monoclinic CrMnAsF (P2/m)
functional: r²SCAN+rVV10
remark: the magnetic order is undecided
maximum local magnetic moment: 4.32 Bohr magnetons
μ<sub>0M</sub>: 0.13 T
unsigned degree of spin polarisation at E<sub>F</sub>: 11 %
magnetic energy difference ΔE = E<sub>other</sub> − E<sub>FM</sub> (lowest-energy other order): -199 meV per magnetic atom